{"compound": "gallium mononitride", "system": "vacancy-Ge pair (Va_Ga–Ge_Ga), charge +1, spin 3/2, about C1 symmetry, nucleus: Ga with 4 N at 1.93 to 1.94 Å, 1.94 Å from the atom with the most spin", "method": "PBEsol on HSE06 geometries", "remark": "the ground state is unsure", "⁶⁹Ga quadrupolar coupling constant CQ [MHz]": 7.78, "spin density integrated over the atom's Voronoi cell [electrons]": 0.001}